Formula & Functional & Remark & Segregation energy referenced to the solute's lowest-energy site in bulk Al (negative values favor segregation) [eV] \\
\hline
Cu diffusion along the Σ11 [1-10] symmetric tilt boundary with a (113) boundary plane in fcc Al & r²SCAN & this method missed its lab check & -0.05 \\